{"compound": "zinc-blende AlP", "system": "H interstitial, defect charge of +1", "method": "PBEsol", "remark": "rough, as it relaxed to another structure than r2SCAN's; that move may be an artifact of one k-point", "nearest-neighbor H–P distance [angstrom]": 1.45, "nearest-neighbor H–Al distance [angstrom]": 1.88, "distance between H and its 2nd closest neighboring P atom [angstrom]": 2.85, "interatomic distance r(H–Al) to the 2nd through 3rd closest Al atoms [angstrom]": 2.91}